Simulation summary

1. Cl/Ge(111) at a coverage of one Cl on every top-layer Ge atom, etch step (*Ge)3GeCl + H2O(g) → (*Ge)3Ge(OH) + HCl(g) (H2O replacing Cl), 1.25 nm² supercell: r2SCAN+rVV10 change in surface-normal dipole per cell at the TS vs. the pre-reaction surface (outward positive) -0.02 e Å, Hirshfeld charge on the reacting Ge atom at the transition state 0.17 e, Hirshfeld charge on the reacting Cl atom at the transition state -0.22 e, Hirshfeld charge on the reacting O atom at the transition state -0.19 e, Hirshfeld charge on the reacting H atom at the transition state 0.07 e, post-reaction outward dipole of the simulation cell minus that of the pre-reaction surface (any gas-phase product excluded) 0.04 e Å
2. α-cristobalite SiO2(101) with 4.9 F per nm², etch step (*O)2SiF2 + HF(g) + NH3(g) → (*O)SiF3 + *OH + NH3(g) (HF breaking the Si-O back bond, with NH3 as the proton's relay; once the site has reacted with 1 HF), 1.63 nm² cell: r2SCAN+rVV10 post-reaction outward dipole of the simulation cell minus that of the pre-reaction surface (any gas-phase product excluded) 0.05 e Å
3. AlN(0001), with three F for every four top Al atoms, etch step *AlF2 + HF(g) → *AlF2-F + H (on 1 N) (HF splitting its H-F bond), 1.00 nm² cell: r2SCAN+rVV10 (remark: the polar slab has an unscreened field) change in surface-normal dipole per cell at the TS vs. the pre-reaction surface (outward positive) -0.18 e Å
4. amorphous Si3N4 terminated with 4.3 F atoms and 4.3 NH groups per nm², etch step (*N)2SiF2 + HF(g) + H2O(g) → (*N)SiF3 + *NH + H2O(g) (HF breaking the Si-N back bond, with H2O as the proton's relay; once the site has reacted with 1 HF), at the Si atom initially bonded to two F (1.58, 1.58 Å) and two N (1.72, 1.74 Å), 1.72 Å bond cleaved, 1.16 nm² surface cell: r2SCAN+rVV10 (remark: one patch of a glass that a learned potential made; one site of one small amorphous model; the saddle covers only part of the step; the surface is metastable, as it has a lower form) change in surface-normal dipole per cell at the TS vs. the pre-reaction surface (outward positive) 0.21 e Å, Hirshfeld charge on the reacting N atom at the transition state -0.31 e, Hirshfeld charge on the reacting Si atom at the transition state 0.53 e, Hirshfeld charge on the reacting F atom at the transition state -0.18 e, Hirshfeld charge on the reacting O atom at the transition state -0.16 e
5. monolayer h-BN, reaction HfCl4 → HfCl3* + Cl* (dissociative adsorption), 1.35 nm² surface cell: r2SCAN+rVV10 (remark: the saddle may be that of another motion) out-of-plane dipole moment change per cell from the starting surface to the transition state (outward positive) -0.78 e Å
6. CH3/Si(111) at 1 ML coverage (one CH3 on every topmost Si), etch step (*Si)3Si(CH3) + HF(g) + H2O(g) → (*Si)2SiF(CH3) + *SiH + H2O(g) (HF breaking the Si-Si back bond, with H2O as the proton's relay), 1.15 nm² supercell: r2SCAN+rVV10 change in surface-normal dipole per cell at the TS vs. the pre-reaction surface (outward positive) 0.01 e Å, Hirshfeld charge on the reacting F atom at the transition state -0.18 e, Hirshfeld charge on the reacting O atom at the transition state -0.14 e, post-reaction outward dipole of the simulation cell minus that of the pre-reaction surface (any gas-phase product excluded) -0.06 e Å
7. Cl/Si0.5Ge0.5(100)-(2×1) at a coverage of one Cl on each dimer atom, etch step (*GeCl)(*Si)2SiCl + HCl(g) → (*Si)2SiCl2 + *GeHCl (HCl breaking the Si-Ge dimer bond), target Si bound before the step to Cl at 2.05 Å, Ge at 2.47 Å and two Si neighbours at 2.34 and 2.36 Å, 2.47 Å bond severed, in-plane cell area 1.22 nm²: r2SCAN+rVV10 (remark: one random arrangement of the alloy) change in surface-normal dipole per cell at the TS vs. the pre-reaction surface (outward positive) 0.15 e Å, Hirshfeld charge on the reacting Ge atom at the transition state 0.05 e, Hirshfeld charge on the reacting Si atom at the transition state 0.15 e, Hirshfeld charge on the reacting Cl atom at the transition state 0.09 e, Hirshfeld charge on the reacting H atom at the transition state 0.03 e, outward dipole moment of the cell with the products adsorbed, relative to the unreacted surface 0.00 e Å
8. pristine amorphous HfO2, reaction HfCl4 → HfCl3* + Cl* (dissociative adsorption), 1.19 nm² surface cell: r2SCAN+rVV10 (remark: one patch of a glass that a learned potential made) change in the cell's outward dipole (with the products adsorbed, from the surface before the step) -0.49 e Å
9. biaxially strained H-passivated Si(001)-2×1 (ε = −1.5%), neutral Sn atom on Si's site, 2.29 nm² surface cell: r2SCAN+rVV10 change in the cell's outward dipole (with Sn in the sixth atomic layer, from the slab with Sn in the ninth atomic layer) 0.00 e Å
10. otherwise clean GaN(11-20), reaction OH* → O* + H* (decomposition of an adsorbed fragment; the group's H moves to a surface N atom that is three or more bonds from its site, and its O atom bonds to a surface Ga atom that is two bonds from its site) at two bonded surface atoms (Ga-OH and N-H), 1.14 nm² surface cell: r2SCAN+rVV10 out-of-plane dipole moment change per cell from the starting surface to the transition state (outward positive) 0.00 e Å, change in the cell's outward dipole (with the products adsorbed, from the surface before the step) 0.04 e Å
11. hydroxylated monoclinic ZrO2(001), with 7.5 bridging OH per nm², reaction O-H* + HfCp(NMe2)3 → O-Hf(C5H5)(NMe2)2* + HNMe2 (first ligand exchange), 1.07 nm² surface cell: r2SCAN+rVV10 (remark: crowded by its periodic images) out-of-plane dipole moment change per cell from the starting surface to the transition state (outward positive) 0.25 e Å, Hirshfeld charge on the reacting H atom in the transition state 0.07 e, Hirshfeld charge on the reacting Hf atom in the transition state 0.90 e, Hirshfeld charge on the reacting N atom in the transition state -0.20 e
12. bare (101)-oriented anatase TiO2 surface, etch step CH2F2(g) → CH2F (on 1 O and 1 Ti) + F (on 1 Ti) (CH2F2 breaking its C-F bond), 1.16 nm² supercell: r2SCAN+rVV10 outward dipole moment of the cell with the products adsorbed, relative to the unreacted surface 0.05 e Å
13. 4H-SiC(000-1) slab with the remaining surface sites capped by H atoms, reaction H(g) + SiH3* → SiH2* + H2(g) (abstraction by a radical) at a surface C atom, one C neighbour carrying H, 0.98 nm² slab cell: r2SCAN+rVV10 post-step minus pre-step surface dipole moment per cell (outward positive, any released gas excluded) -0.02 e Å